Computed values

HSE06 on r²SCAN geometries gives an In atom (bonded to 5 O and 1 H; to 6 O without the defect; 1.93 Å from the defect) at an O vacancy holding one H (charge -1; as H on metal; the missing O was bonded to 1 In, 1 Ga and 1 Zn; nearest metals Zn at 1.6 Å, In at 2.0 Å, Ga at 2.5 Å, Zn at 3.1 Å and Zn at 3.5 Å) in amorphous InGaZnO$_{4}$ cooled from the melt at 270 K/ps (remark: such values missed their lab check, which had only other elements; a learned potential made the glass; it may ionize in a larger cell; metals trap two of the electrons, and in HSE06 such forms are almost never as stable as charge +1; includes a lasting rearrangement of the glass) a ¹¹⁵In nuclear quadrupole coupling constant (C_Q) of 200 MHz.